Relaxed structures from a DFT study of an O vacancy near the interface of amorphous Al2O3 on monolayer WSe2

They can include metastable forms and reference structures, such as a clean host or a free molecule. Learned potentials proposed many of the starting structures, and made any amorphous part.

A periodic cell (Al64H8O99Se32W16), relaxed in r2SCAN+rVV10:
219
Lattice="13.1978 0 0 0 11.4296 0 0 0 19.3007" pbc="T T T"
Se 4.074 0.995 1.538
Se 7.392 1.003 1.536
Se 4.081 6.681 1.52
Se 7.398 6.688 1.532
Se 2.42 9.565 1.53
Se 5.732 9.565 1.506
Se 9.044 9.566 1.536
Se 0.795 0.983 1.593
Se 10.687 0.998 1.584
Se 2.422 3.84 1.559
Se 5.734 3.837 1.55
Se 9.029 3.86 1.59
Se 12.319 3.883 1.628
Se 0.771 6.704 1.575
Se 10.686 6.722 1.593
Se 12.328 9.575 1.561
W 2.449 0.029 3.221
W 5.733 0.04 3.189
W 9.021 0.035 3.215
W 12.335 0.036 3.245
W 4.077 2.894 3.221
W 7.379 2.893 3.23
W 2.445 5.744 3.216
W 5.736 5.751 3.203
W 9.03 5.761 3.243
W 0.786 8.621 3.22
W 4.084 8.597 3.17
W 7.376 8.605 3.179
W 10.681 8.624 3.235
W 0.793 2.9 3.255
W 10.669 2.9 3.259
W 12.324 5.773 3.269
Se 5.717 9.556 4.833
Se 0.801 0.983 4.895
Se 4.098 0.983 4.881
Se 7.367 0.98 4.882
Se 10.661 0.976 4.901
Se 2.446 3.851 4.909
Se 5.725 3.853 4.887
Se 9.012 3.85 4.917
Se 12.331 3.851 4.93
Se 0.807 6.713 4.883
Se 4.095 6.708 4.861
Se 7.365 6.723 4.878
Se 10.668 6.73 4.921
Se 2.466 9.541 4.863
Se 8.995 9.553 4.861
Se 12.336 9.565 4.906
H 1.347 7.42 7.054
H 1.589 11.18 7.086
H 9.558 6.277 7.436
O 12.312 0.561 7.699
H 7.412 8.449 7.774
O 6.938 9.3 7.78
O 9.683 10.214 7.81
O 1.409 10.53 7.778
O 1.37 2.224 7.913
O 9.449 5.468 7.94
O 1.3 7.584 8.013
Al 10.599 0.347 8.066
O 9.086 1.119 8.145
O 6.827 6.147 8.166
O 4.2 7.479 8.155
O 6.578 0.419 8.254
O 11.635 3.232 8.347
O 7.1 3.404 8.258
O 4.258 1.924 8.361
O 12.035 5.978 8.402
Al 7.987 10.844 8.365
Al 12.939 2.159 8.463
O 4.384 4.687 8.522
Al 5.293 8.918 8.492
O 12.099 8.907 8.455
Al 5.396 3.261 8.637
O 4.199 10.301 8.555
Al 12.951 10.525 8.608
Al 7.931 4.987 8.802
Al 12.881 7.341 8.827
Al 10.893 4.734 8.855
Al 5.315 6.266 8.924
Al 5.028 0.407 8.958
Al 8.312 2.36 9.036
Al 2.589 2.005 9.063
Al 2.697 7.314 9.07
Al 10.516 9.396 9.133
Al 2.413 10.309 9.28
O 9.327 3.727 9.535
O 11.309 11.002 9.67
O 2.336 5.81 9.898
O 5.919 8.043 9.864
O 2.684 0.469 10.001
O 9.683 8.182 9.999
O 0.703 10.089 10.033
O 2.841 8.742 10.137
O 8.277 10.455 10.099
O 13.126 1.722 10.236
Al 3.604 4.517 10.204
O 7.788 1.725 10.549
O 2.467 3.121 10.468
O 5.352 3.306 10.457
O 0.255 7.369 10.546
O 7.584 5.021 10.641
O 5.075 0.646 10.706
O 10.598 5.515 10.696
O 4.829 5.832 10.668
Al 11.918 0.71 11.14
Al 1.144 5.92 11.237
Al 8.522 9.01 11.234
Al 9.201 4.431 11.271
Al 8.596 0.271 11.42
Al 6.238 1.783 11.445
O 0.107 4.459 11.37
Al 10.567 7.22 11.395
Al 13.168 9.151 11.363
Al 6.036 4.672 11.542
Al 5.806 7.831 11.542
O 10.234 1.028 11.611
Al 0.866 2.71 11.58
Al 3.499 0.67 11.654
O 11.486 8.751 11.729
Al 2.937 8.939 11.888
O 10.416 3.509 12.224
Al 11.727 4.716 12.221
O 8.966 7.476 12.155
O 6.9 9.023 12.187
O 12.575 10.791 12.235
O 9.263 10.178 12.346
O 4.263 7.949 12.372
O 7.072 0.475 12.474
O 1.777 0.973 12.549
O 1.301 8.825 12.538
O 3.6 10.469 12.458
O 6.604 3.228 12.613
O 2.353 5.986 12.557
O 6.232 6.369 12.573
O 12.526 1.838 12.652
O 11.59 6.436 12.722
O 4.417 4.479 12.783
O 4.197 1.825 12.872
Al 4.26 6.278 12.917
O 8.604 5.075 13.113
Al 10.879 9.984 13.068
Al 10.565 1.922 13.222
O 1.729 3.375 13.159
Al 7.883 6.674 13.236
Al 0.209 0.465 13.508
O 8.717 2.156 13.775
Al 2.662 1.858 13.947
Al 5.182 3.119 13.857
Al 7.916 3.714 13.943
O 12.219 4.278 13.884
Al 2.728 4.768 13.93
Al 7.049 9.459 13.906
O 10.874 0.085 14.039
Al 7.498 0.925 14.092
Al 3.896 10.369 14.214
Al 11.721 7.048 14.337
Al 1.13 8.93 14.287
O 10.901 8.668 14.405
Al 0.444 3.521 14.477
O 3.898 6.098 14.642
O 7.568 7.833 14.551
O 5.489 9.855 14.736
O 0.426 10.498 14.713
O 7.897 10.77 14.721
O 6.471 4.278 14.845
O 2.814 9.072 14.804
O 0.895 1.81 14.916
O 6.111 1.751 14.869
O 3.599 3.264 14.934
O 0.154 7.597 14.941
O 3.279 0.42 14.962
O 10.957 2.302 15.002
O 1.438 4.887 15.142
Al 11.168 4.032 15.345
O 11.024 5.898 15.504
Al 10.611 0.621 15.727
O 9.301 4.125 15.861
Al 10.494 8.933 16.156
O 8.847 1.172 16.323
O 12.782 3.582 16.282
Al 4.276 6.609 16.304
Al 7.515 7.661 16.389
O 5.634 7.757 16.534
O 9.897 10.497 16.5
Al 8.162 10.899 16.516
O 12.209 0.482 16.561
Al 5.996 1.643 16.642
Al 6.508 4.622 16.564
Al 9.559 5.867 16.648
O 9.381 7.65 16.595
Al 2.954 8.711 16.637
Al 5.706 9.733 16.608
Al 0.151 10.521 16.558
Al 3.186 0.381 16.743
Al 0.254 1.793 16.71
Al 3.585 3.485 16.744
Al 0.856 4.786 16.806
Al 0.122 7.758 16.78
O 7.662 5.909 16.853
O 12.093 9.027 16.905
O 6.437 0.026 17.018
Al 8.856 2.771 16.969
O 4.757 4.878 16.957
O 1.287 9.107 17.001
O 7.42 9.325 16.984
O 3.969 10.186 17.045
O 1.464 0.432 17.139
O 4.261 1.841 17.134
O 7.042 3.024 17.231
O 1.996 3.587 17.418
O 0.251 6.226 17.516
O 10.358 5.369 18.142
O 10.136 2.778 18.16
H 11.248 5.734 18.234
H 11.699 2.283 18.329
O 12.7 2.121 18.421
H 10.322 3.737 18.353
H 13.041 2.861 18.945

A periodic cell (Al64H8O99Se32W16), relaxed in r2SCAN+rVV10:
219
Lattice="13.1978 0 0 0 11.4296 0 0 0 19.3007" pbc="T T T"
Se 4.053 1.014 1.534
Se 7.37 1.021 1.533
Se 5.711 3.855 1.545
Se 4.058 6.699 1.516
Se 7.373 6.707 1.528
Se 2.399 9.582 1.525
Se 5.71 9.584 1.503
Se 9.02 9.584 1.533
Se 0.773 1.001 1.588
Se 10.665 1.012 1.582
Se 2.4 3.857 1.556
Se 9.008 3.878 1.582
Se 12.301 3.893 1.618
Se 0.748 6.721 1.569
Se 10.659 6.741 1.583
Se 12.304 9.592 1.556
W 2.428 0.047 3.216
W 5.711 0.059 3.187
W 8.998 0.053 3.213
W 12.314 0.052 3.241
W 4.056 2.912 3.217
W 7.358 2.912 3.224
W 2.422 5.761 3.211
W 5.713 5.769 3.198
W 9.006 5.78 3.236
W 0.762 8.638 3.214
W 4.062 8.614 3.166
W 7.352 8.622 3.177
W 10.658 8.64 3.231
W 0.772 2.917 3.251
W 10.649 2.917 3.252
W 12.299 5.788 3.258
Se 5.695 9.574 4.831
Se 0.78 0.999 4.891
Se 4.076 1.001 4.877
Se 7.345 1 4.878
Se 10.641 0.994 4.898
Se 2.424 3.87 4.905
Se 5.705 3.871 4.882
Se 8.991 3.869 4.91
Se 12.308 3.869 4.923
Se 0.781 6.73 4.876
Se 4.072 6.725 4.857
Se 7.343 6.739 4.874
Se 10.646 6.746 4.914
Se 2.443 9.557 4.855
Se 8.973 9.57 4.858
Se 12.314 9.581 4.901
H 1.363 7.422 7.047
H 1.602 11.168 7.068
H 9.569 6.273 7.437
O 12.324 0.559 7.696
H 7.425 8.438 7.775
O 6.952 9.29 7.782
O 9.696 10.209 7.809
O 1.423 10.53 7.771
O 1.381 2.23 7.905
O 9.463 5.465 7.943
O 1.32 7.58 8.006
Al 10.612 0.343 8.064
O 6.595 0.414 8.243
O 9.1 1.112 8.152
O 6.846 6.153 8.188
O 4.224 7.476 8.167
O 11.647 3.229 8.344
O 7.113 3.403 8.262
O 4.278 1.929 8.357
O 12.05 5.975 8.406
O 12.123 8.903 8.447
Al 8 10.835 8.367
Al 12.951 2.156 8.457
O 4.406 4.693 8.528
Al 5.312 8.916 8.5
Al 5.413 3.265 8.646
O 4.218 10.3 8.55
Al 12.967 10.525 8.604
Al 7.946 4.983 8.81
Al 12.902 7.336 8.823
Al 5.048 0.408 8.948
Al 10.907 4.73 8.854
Al 5.336 6.268 8.947
Al 2.605 2.007 9.047
Al 8.322 2.353 9.039
Al 2.714 7.311 9.066
Al 10.539 9.388 9.123
Al 2.432 10.31 9.267
O 9.339 3.721 9.534
O 11.327 10.993 9.666
O 2.347 5.806 9.891
O 5.935 8.049 9.884
O 2.703 0.472 9.984
O 9.709 8.181 9.995
O 0.723 10.09 10.028
O 2.86 8.745 10.128
O 8.268 10.445 10.104
O 13.139 1.714 10.228
Al 3.616 4.516 10.195
O 2.485 3.116 10.461
O 5.358 3.311 10.469
O 0.28 7.367 10.544
O 7.797 1.72 10.552
O 7.593 5.008 10.649
O 5.096 0.649 10.696
O 10.617 5.499 10.695
O 4.826 5.827 10.69
Al 11.93 0.701 11.137
Al 1.161 5.912 11.235
Al 8.533 9.004 11.238
Al 9.215 4.416 11.27
Al 8.605 0.261 11.424
O 0.125 4.449 11.369
Al 10.586 7.208 11.386
Al 13.188 9.148 11.357
Al 6.252 1.78 11.458
Al 3.518 0.692 11.63
O 10.245 1.016 11.609
Al 0.883 2.697 11.569
Al 6.046 4.67 11.56
Al 5.83 7.85 11.564
O 11.514 8.732 11.735
Al 2.962 8.957 11.872
O 8.975 7.457 12.125
O 10.427 3.489 12.223
Al 11.738 4.696 12.215
O 6.913 9.031 12.234
O 12.594 10.782 12.24
O 9.292 10.167 12.33
O 4.278 7.968 12.377
O 3.614 10.493 12.446
O 7.09 0.479 12.484
O 1.79 1.001 12.517
O 1.332 8.831 12.528
O 12.527 1.821 12.639
O 6.628 3.222 12.624
O 2.379 5.979 12.553
O 6.252 6.378 12.576
O 11.605 6.416 12.722
O 4.461 4.497 12.838
O 4.228 1.84 12.855
Al 4.263 6.291 12.908
O 8.634 5.056 13.103
Al 10.894 9.96 13.065
Al 10.584 1.896 13.227
O 1.754 3.386 13.156
Al 7.915 6.652 13.222
Al 0.229 0.474 13.506
O 8.744 2.127 13.794
Al 2.684 1.9 13.903
Al 5.228 3.115 13.895
Al 7.956 3.691 13.932
O 12.23 4.248 13.877
O 10.848 0.045 14.045
Al 2.763 4.783 13.955
Al 7.025 9.392 13.979
Al 7.515 0.897 14.112
Al 3.905 10.436 14.197
Al 11.759 7.026 14.333
Al 1.139 8.939 14.267
O 10.935 8.643 14.405
Al 0.469 3.523 14.468
O 7.678 7.807 14.541
O 3.88 6.183 14.66
O 0.43 10.493 14.717
O 7.864 10.727 14.739
O 2.811 9.144 14.811
O 5.439 9.81 14.798
O 3.255 0.485 14.929
O 6.112 1.695 14.89
O 0.859 1.797 14.886
O 3.619 3.287 14.935
O 6.554 4.216 14.888
O 0.199 7.593 14.929
O 11.002 2.252 15.013
O 1.446 4.89 15.136
Al 11.202 3.997 15.347
O 11.132 5.888 15.54
Al 10.561 0.567 15.727
O 9.415 4.093 15.88
Al 4.919 6.568 16.072
Al 10.511 8.886 16.151
O 8.838 1.116 16.326
O 12.816 3.569 16.288
Al 7.55 7.427 16.364
O 9.835 10.41 16.528
Al 8.105 10.788 16.527
O 12.151 0.413 16.565
Al 6.616 4.687 16.61
O 9.425 7.6 16.613
Al 3.011 9.025 16.598
Al 0.141 10.5 16.557
Al 3.121 0.582 16.711
Al 6.038 1.638 16.675
Al 0.146 1.761 16.667
Al 5.565 9.796 16.692
Al 3.652 3.548 16.756
Al 0.906 4.759 16.809
Al 9.725 5.825 16.757
Al 0.152 7.736 16.761
O 4.402 8.065 16.91
O 12.127 9.009 16.89
O 7.199 9.123 16.901
Al 8.881 2.739 16.962
O 4.831 4.856 16.977
O 1.339 9.057 17.022
O 1.403 0.46 17.108
O 4.299 1.9 17.132
O 7.93 5.759 17.119
O 3.903 10.481 17.082
O 6.459 11.418 17.081
O 7.091 3.004 17.238
O 2.07 3.624 17.438
O 0.375 6.229 17.516
O 10.138 2.735 18.185
O 10.64 5.308 18.175
H 11.557 5.614 18.199
H 11.63 2.245 18.329
O 12.644 2.082 18.399
H 10.379 3.684 18.366
H 12.994 2.823 18.916

A periodic cell (Al64H8O99Se32W16), relaxed in r2SCAN+rVV10:
219
Lattice="13.1978 0 0 0 11.4296 0 0 0 19.3007" pbc="T T T"
Se 4.057 1.029 1.538
Se 7.374 1.038 1.537
Se 5.716 3.873 1.549
Se 4.064 6.716 1.516
Se 7.379 6.723 1.532
Se 2.404 9.598 1.528
Se 5.715 9.6 1.507
Se 9.025 9.601 1.537
Se 0.778 1.015 1.593
Se 10.67 1.032 1.584
Se 2.404 3.875 1.557
Se 9.012 3.895 1.587
Se 12.302 3.916 1.625
Se 0.753 6.739 1.571
Se 10.666 6.758 1.588
Se 12.309 9.609 1.56
W 2.432 0.063 3.22
W 5.716 0.075 3.19
W 9.004 0.071 3.216
W 12.318 0.07 3.244
W 4.06 2.929 3.219
W 7.362 2.929 3.229
W 2.428 5.779 3.212
W 5.717 5.786 3.202
W 9.012 5.797 3.241
W 4.067 8.63 3.169
W 7.357 8.64 3.18
W 0.767 8.655 3.217
W 10.663 8.657 3.235
W 0.775 2.934 3.253
W 10.652 2.934 3.257
W 12.305 5.807 3.264
Se 5.699 9.591 4.834
Se 0.784 1.016 4.895
Se 4.081 1.019 4.88
Se 7.35 1.016 4.882
Se 10.646 1.011 4.902
Se 2.428 3.887 4.906
Se 5.708 3.888 4.885
Se 8.995 3.885 4.914
Se 12.313 3.887 4.927
Se 0.788 6.747 4.878
Se 4.076 6.742 4.861
Se 7.347 6.758 4.877
Se 10.65 6.764 4.919
Se 2.448 9.573 4.859
Se 8.978 9.589 4.861
Se 12.319 9.598 4.904
H 1.344 7.42 7.047
H 1.595 11.163 7.083
H 9.566 6.265 7.433
O 12.319 0.55 7.703
H 7.423 8.436 7.776
O 6.949 9.287 7.787
O 9.691 10.201 7.819
O 1.415 10.521 7.782
O 1.377 2.215 7.913
O 9.458 5.459 7.944
O 1.307 7.578 8.008
Al 10.607 0.335 8.07
O 9.094 1.105 8.154
O 6.836 6.139 8.175
O 4.214 7.464 8.158
O 6.588 0.406 8.261
O 11.644 3.224 8.348
O 7.111 3.392 8.259
O 4.268 1.91 8.362
O 12.044 5.97 8.412
Al 7.997 10.83 8.373
Al 12.947 2.149 8.463
O 4.397 4.672 8.526
Al 5.304 8.904 8.496
O 12.108 8.899 8.46
Al 5.408 3.246 8.639
O 4.208 10.286 8.557
Al 12.959 10.517 8.614
Al 7.94 4.976 8.803
Al 12.891 7.334 8.83
Al 10.902 4.724 8.856
Al 5.324 6.252 8.932
Al 5.037 0.393 8.959
Al 8.321 2.348 9.041
Al 2.598 1.993 9.059
Al 2.704 7.3 9.059
Al 10.527 9.385 9.142
Al 2.423 10.296 9.279
O 9.338 3.716 9.537
O 11.319 10.993 9.676
O 2.335 5.795 9.881
O 5.925 8.035 9.876
O 2.694 0.458 9.998
O 9.688 8.175 10.008
O 0.714 10.081 10.039
O 2.847 8.726 10.132
O 8.284 10.445 10.112
O 13.135 1.711 10.236
Al 3.604 4.507 10.198
O 2.476 3.107 10.467
O 5.369 3.284 10.458
O 0.269 7.364 10.549
O 7.8 1.713 10.557
O 7.59 5.003 10.641
O 5.085 0.627 10.709
O 10.604 5.507 10.703
O 4.824 5.814 10.674
Al 11.929 0.699 11.143
Al 1.15 5.905 11.226
Al 8.53 9.005 11.247
Al 9.209 4.419 11.271
Al 8.605 0.262 11.429
Al 6.244 1.771 11.447
O 0.111 4.448 11.363
Al 10.575 7.213 11.401
Al 13.179 9.143 11.37
Al 6.041 4.652 11.544
Al 3.505 0.664 11.649
O 10.245 1.012 11.622
Al 0.871 2.703 11.579
Al 5.817 7.834 11.554
O 11.494 8.748 11.727
Al 2.943 8.919 11.879
O 10.424 3.496 12.223
Al 11.732 4.71 12.217
O 8.972 7.471 12.163
O 6.902 9.027 12.209
O 12.588 10.782 12.245
O 4.272 7.943 12.381
O 9.268 10.17 12.364
O 7.08 0.464 12.483
O 1.786 0.971 12.546
O 2.369 5.967 12.536
O 1.316 8.817 12.55
O 3.595 10.456 12.452
O 12.534 1.828 12.65
O 6.623 3.209 12.62
O 6.245 6.362 12.562
O 11.612 6.434 12.72
O 4.446 4.459 12.776
O 4.213 1.809 12.872
Al 4.27 6.256 12.896
O 8.622 5.063 13.104
Al 10.892 9.975 13.073
Al 10.583 1.913 13.227
O 1.735 3.374 13.156
Al 7.891 6.655 13.234
Al 0.219 0.466 13.517
O 8.733 2.138 13.793
Al 2.667 1.868 13.935
Al 5.197 3.113 13.864
Al 7.941 3.702 13.937
O 12.227 4.275 13.879
Al 2.735 4.772 13.939
Al 7.05 9.438 13.933
O 10.881 0.067 14.053
Al 7.501 0.92 14.096
Al 3.878 10.379 14.2
Al 11.757 7.042 14.336
Al 1.142 8.929 14.299
O 10.926 8.657 14.402
Al 0.451 3.52 14.479
O 7.571 7.815 14.549
O 3.9 6.083 14.62
O 0.44 10.499 14.721
O 2.829 9.077 14.84
O 5.469 9.873 14.767
O 7.873 10.765 14.754
O 6.115 1.734 14.887
O 0.895 1.806 14.912
O 3.602 3.25 14.926
O 6.52 4.258 14.86
O 3.271 0.425 14.96
O 10.985 2.292 14.997
O 0.185 7.595 14.957
O 1.441 4.888 15.14
Al 11.186 4.031 15.345
O 11.06 5.913 15.51
Al 10.624 0.616 15.734
O 9.365 4.121 15.87
Al 4.598 6.515 16.219
Al 10.503 8.899 16.151
O 12.789 3.59 16.279
O 8.899 1.155 16.354
Al 7.455 7.55 16.377
O 9.894 10.455 16.516
Al 8.19 10.877 16.532
O 12.21 0.485 16.578
Al 6.564 4.64 16.584
O 9.354 7.655 16.59
Al 5.697 10.005 16.592
Al 0.141 10.526 16.565
Al 3.162 0.444 16.738
Al 6.028 1.709 16.663
Al 0.258 1.814 16.721
Al 3.588 3.47 16.741
Al 9.629 5.877 16.69
Al 2.949 8.833 16.653
Al 0.877 4.789 16.807
Al 0.149 7.757 16.8
O 12.098 9.012 16.904
O 7.251 9.25 16.928
Al 8.907 2.772 16.976
O 4.81 4.749 16.963
O 7.783 5.846 16.965
O 1.281 9.143 17.02
O 6.515 0.101 17.075
O 1.457 0.448 17.147
O 4.281 1.833 17.137
O 3.338 7.272 17.129
O 3.979 10.265 17.07
O 7.106 3.029 17.242
O 1.98 3.532 17.389
O 0.244 6.215 17.523
O 10.495 5.388 18.149
O 10.174 2.803 18.182
H 11.413 5.698 18.169
H 11.695 2.308 18.337
O 12.7 2.139 18.426
H 10.374 3.764 18.357
H 13.047 2.876 18.948

A periodic cell (Al64H8O99Se32W16, charge +2), relaxed in r2SCAN+rVV10:
219
Lattice="13.1978 0 0 0 11.4296 0 0 0 19.3007" pbc="T T T"
Se 0.592 0.796 1.635
Se 3.884 0.812 1.579
Se 7.197 0.821 1.594
Se 10.49 0.827 1.636
Se 2.223 3.659 1.594
Se 5.538 3.656 1.595
Se 8.833 3.679 1.64
Se 0.56 6.523 1.615
Se 3.883 6.502 1.557
Se 7.197 6.511 1.584
Se 2.224 9.38 1.568
Se 5.538 9.387 1.559
Se 8.845 9.393 1.594
Se 12.123 9.397 1.608
Se 12.112 3.705 1.682
Se 10.474 6.551 1.659
W 2.243 5.566 3.248
W 5.532 5.57 3.246
W 3.886 8.413 3.213
W 7.177 8.427 3.234
W 5.536 11.289 3.242
W 0.594 2.722 3.293
W 3.88 2.712 3.259
W 7.181 2.715 3.281
W 10.475 2.725 3.315
W 8.824 5.583 3.298
W 12.123 5.594 3.318
W 0.585 8.44 3.258
W 10.482 8.453 3.291
W 2.255 11.277 3.255
W 8.827 11.289 3.275
W 12.141 11.285 3.293
Se 0.616 0.806 4.928
Se 3.895 0.806 4.923
Se 7.168 0.804 4.935
Se 2.249 3.677 4.941
Se 5.521 3.672 4.931
Se 0.611 6.534 4.925
Se 3.887 6.523 4.9
Se 7.158 6.542 4.926
Se 2.266 9.359 4.896
Se 5.513 9.37 4.887
Se 8.798 9.374 4.918
Se 10.477 0.802 4.957
Se 8.812 3.674 4.969
Se 12.141 3.675 4.978
Se 10.468 6.556 4.967
Se 12.148 9.386 4.954
H 1.283 7.402 7.008
H 1.602 11.111 7.028
H 9.572 6.242 7.405
O 12.358 0.596 7.706
H 7.477 8.517 7.733
O 6.993 9.358 7.81
O 9.725 10.261 7.772
O 1.422 10.535 7.783
O 1.383 2.27 7.894
Al 10.635 0.407 7.993
O 9.472 5.463 7.959
O 1.285 7.603 7.962
O 4.224 7.487 8.073
O 9.118 1.14 8.201
O 6.856 6.142 8.184
O 6.646 0.466 8.316
O 4.299 1.933 8.317
O 7.136 3.408 8.274
O 11.645 3.235 8.355
O 12.058 6 8.391
Al 5.315 8.93 8.414
Al 8.056 10.892 8.374
Al 12.966 2.187 8.462
O 4.412 4.708 8.499
O 12.138 8.958 8.458
O 4.229 10.314 8.515
Al 5.426 3.275 8.603
Al 12.981 10.57 8.627
Al 10.929 4.747 8.832
Al 7.956 4.982 8.805
Al 12.884 7.376 8.811
Al 5.061 0.413 8.917
Al 5.338 6.304 8.911
Al 2.632 2.025 8.994
Al 2.713 7.346 8.96
Al 8.314 2.359 9.086
Al 10.557 9.467 9.095
Al 2.441 10.33 9.25
O 9.357 3.722 9.568
O 11.345 11.053 9.679
O 2.332 5.871 9.837
O 5.88 8.017 9.802
O 2.715 0.502 9.947
O 9.806 8.222 9.989
Al 3.574 4.571 10.114
O 2.838 8.744 10.071
O 0.727 10.147 10.069
O 8.437 10.484 10.126
O 13.144 1.771 10.261
O 2.504 3.149 10.406
O 5.395 3.275 10.426
O 7.8 1.718 10.62
O 0.208 7.411 10.562
O 5.109 0.597 10.673
O 7.619 5.021 10.664
O 10.673 5.526 10.699
O 4.817 5.812 10.674
Al 11.939 0.743 11.155
Al 1.182 5.983 11.207
Al 8.614 9.007 11.195
O 0.176 4.499 11.325
Al 9.265 4.466 11.25
Al 6.195 1.765 11.437
Al 10.656 7.251 11.378
Al 13.164 9.206 11.386
Al 8.604 0.296 11.452
Al 0.952 2.768 11.507
Al 6.037 4.649 11.485
Al 5.841 7.901 11.491
Al 3.525 0.674 11.582
O 10.25 0.976 11.71
Al 2.946 8.94 11.816
O 11.481 8.818 11.851
O 6.963 9.069 12.049
O 9.029 7.472 12.085
Al 11.795 4.742 12.168
O 10.462 3.543 12.256
O 4.3 7.998 12.319
O 12.585 10.842 12.29
O 3.606 10.479 12.374
O 1.827 1.016 12.494
O 2.442 6.01 12.506
O 6.275 6.434 12.533
O 1.33 8.845 12.526
O 7.09 0.409 12.554
O 6.623 3.203 12.579
O 9.142 10.133 12.558
O 12.528 1.865 12.714
O 11.633 6.453 12.73
O 4.302 1.813 12.801
O 4.508 4.486 12.79
Al 4.343 6.31 12.814
O 1.865 3.405 13.081
O 8.659 5.132 13.143
Al 7.923 6.737 13.171
Al 10.88 10.073 13.159
Al 10.591 1.966 13.265
Al 0.297 0.518 13.492
Al 7.384 9.736 13.658
O 8.727 2.213 13.815
Al 7.883 3.735 13.765
O 12.435 4.325 13.805
Al 2.759 1.869 13.873
Al 5.238 3.121 13.868
Al 2.883 4.791 13.866
Al 7.499 1.013 14.137
Al 3.999 10.392 14.095
O 10.839 0.188 14.159
Al 11.772 7.12 14.309
Al 1.213 8.974 14.274
Al 0.653 3.556 14.404
O 7.748 8.034 14.412
O 10.915 8.708 14.504
O 4.055 6.134 14.581
O 5.625 9.961 14.636
O 2.929 9.094 14.746
O 0.503 10.543 14.706
O 6.583 4.222 14.838
O 3.343 0.427 14.873
O 6.105 1.759 14.928
O 1.027 1.853 14.884
O 3.668 3.239 14.887
O 0.2 7.647 14.929
O 7.978 10.933 14.856
O 10.835 2.53 15.078
O 1.619 4.923 15.109
Al 11.506 4.101 15.26
O 11.064 5.844 15.445
Al 10.666 0.773 15.85
O 12.939 3.64 16.22
Al 4.785 6.318 16.169
Al 7.713 7.808 16.165
Al 10.595 8.999 16.25
O 6.613 6.459 16.43
Al 5.803 10.171 16.436
O 12.318 0.607 16.544
Al 6.806 4.65 16.541
Al 3.136 8.897 16.54
Al 0.253 10.608 16.541
O 9.008 1.306 16.562
O 9.945 10.526 16.639
Al 8.265 11.031 16.623
Al 3.237 0.457 16.651
Al 6.043 1.763 16.715
Al 0.452 1.893 16.73
Al 3.656 3.435 16.701
O 8.737 4.684 16.659
O 9.43 7.626 16.683
Al 1.024 4.805 16.76
Al 0.264 7.821 16.763
O 4.889 4.675 16.905
Al 9.977 5.954 16.86
O 1.446 9.134 16.916
O 12.214 9.073 16.944
O 7.269 9.317 16.877
O 4.055 7.584 17.026
O 4.101 10.349 16.951
O 6.597 0.182 17.118
O 1.55 0.446 17.109
O 4.304 1.824 17.127
Al 8.879 2.919 17.259
O 2.028 3.458 17.319
O 7.061 3.036 17.38
O 0.459 6.27 17.449
O 10.37 2.968 18.161
O 10.969 5.54 18.195
H 11.897 5.825 18.221
O 12.908 2.224 18.416
H 11.915 2.406 18.379
H 10.624 3.881 18.427
H 0.11 2.842 19.044
